Computed values

compound  symmetry  method  net magnetic moment [μB per atom]
rubidium copper telluride RbCuTe  Cmcm  r2SCAN+rVV10  0.00
UO2(SO4)  I-43d  r²SCAN  0.00